DFT results

CoGaZr (10-10) surface (space group No. 189), terminated by Ga over Co and, on the other side, terminated by CoGaZr over Ga by r²SCAN → mean surface energy γ 2.07 J m-2, half the trace of the mean surface stress tensor (tensile positive) 1.8 N/m
AgCd2InS4 (001) surface (space group No. 121), terminated by half a plane of Cd over 2 S by r2SCAN+rVV10 → Cd surface-atom displacement along the outward normal, referenced to the slab center -1.23 Å
AlGePSr2 (space group No. 11), nitrogen replacing germanium, under the most favorable growth conditions for the defect by r2SCAN+rVV10 with HSE06 band edges → midgap formation energy 3.18 eV
In2O7Ti2 (space group No. 12), hydrogen at an interstitial site by r2SCAN with HSE06 band edges → emission FWHM at 300 K for hole capture in charge state 0 0.68 eV